{"formula": "clean TiN(100)", "case": "reaction [C6H6N]* + InCp → C5H5* + [C6H6N]In (InCp = (cyclopentadienyl)indium) at a full inhibitor layer of aniline (bound by aniline → C6H6N* + ½ H2; 4.5 per nm²), A = 1.78 nm², P = 10 Pa", "xc": "transition-state theory on rev-vdW-DF2//r2SCAN+rVV10", "remark": "not checked against measurements; from a constrained structure, not a true saddle; with estimated vibrations", "log10 of the reaction probability per collision (250 °C)": -42.5}